First-principles data

r²SCAN+U gives MoMgNaF₆ (space group P4₂nm) (remark: the magnetic order is undecided) a maximum on-site magnetic moment of 1.77 μ_B, a net magnetization of 0.31 T and an energetic preference for ferromagnetism over the lowest-lying alternative ordering of 0.0 meV per magnetic atom.

r2SCAN predicts that AlPt₄Y (space group P6₃mc) has a V/N of 16.9 Å³/atom.

r2SCAN gives Mo₂GaRbO₈ (space group P-3) a ΔEf of -2.17 eV atom⁻¹.

r²SCAN+rVV10 gives Rb2CuHgBr6 (space group P21/c) a volumetric mass density of 4.86 g/cm^3, an energy above the convex hull of competing phases of 14 meV/atom and an energy of cohesion of 2.64 eV atom⁻¹.

HSE06 gives SnCu₂Br₂F₄ (space group I4/mmm) a computed minimum vertical gap between the valence and conduction bands of 0.37 eV.

r²SCAN+U predicts that NaMnF₃ (sodium manganese trifluoride) (space group R3m) has a magnetization M of 0.00 Bohr magnetons per atom.

r²SCAN+U fit to orders, mean field gives CrMn₂KO₆ (space group Cmcm) (transition: Curie) a mean-field Curie temperature from energy mapping of 97 K.

r²SCAN+rVV10 gives Tl2HfCl6 (space group Fm-3m) a V/N of 26.9 Å³/atom.

r2SCAN gives ReMnI₂Cl₄ (space group C2) a magnetization μ_0M (r2SCAN) of 0.00 T.

LDA predicts that MgCo2NiC (space group P4/mmm) (compare: mixture) has a volume V calculated within the local density approximation (LDA) of 10.12 Å³/atom, a LDA formation energy of -0.185 eV atom⁻¹ and a maximum local magnetic moment (LDA) of 0.00 μ_B.

r2SCAN predicts that U₂ThSe₃S₃ (space group P-62m) has a V/N of 22.8 Å³/atom.

r²SCAN+rVV10 gives ZnCdBa₄P₄ (space group I222) a volumetric mass density of 4.82 g/cm^3, an energy above the convex hull of competing phases of 30 meV/atom and an energy of cohesion of 3.68 eV atom⁻¹.